With r²SCAN, we obtain for V6MoAl (Amm2) a quadrupole coupling size (Al) of 2.42 MHz and a highest NQR line (Al) of 0.704 MHz.
Calculations on Mn3IrTe8 (R-3m) with r2SCAN+rVV10 yield a net moment of 0.73 μB/atom.